Simulation summary

With r2SCAN ΔSCF on r2SCAN+rVV10 geometries, we obtain for a C atom (bonded to 3 H and N; one of 8 alike) of intact adsorbed Zr(NMe2)4 on dried a-SiO$_2$ with strained, exposed Si atoms and 1.4 free OH groups per nm² (surface coverage 0.69 nm⁻²) (remark: not checked against measurements; one small patch, and a learned potential made the glass; the surface is metastable, as it has a lower form) a C 1s BE shift relative to the average over 8 C atoms with 3 H and one N neighbor in free Zr(NMe2)4 molecules of 0.81 eV, an initial-state part of the C 1s shift (relative to C bonded to 3 H and N in gaseous Zr(NMe2)4, a mean over 8 such atoms) of 1.53 eV and a final-state (screening) part of the C 1s shift relative to C bonded to 3 H and N in gaseous Zr(NMe2)4, a mean over 8 such atoms of -0.72 eV. With PBEsol ΔSCF on r2SCAN+rVV10 geometries, we obtain for a C atom (bonded to O and 3 C) of intact adsorbed tBuOH on monoclinic HfO$_2$($\bar{1}$11) hydroxylated to 2.3 bridged and 2.3 terminal OH groups/nm² (surface coverage 0.76 nm⁻²) (remark: not checked against measurements) a core-level C 1s binding-energy shift (relative to C bonded to O and 3 C in gaseous tBuOH) of -0.37 eV.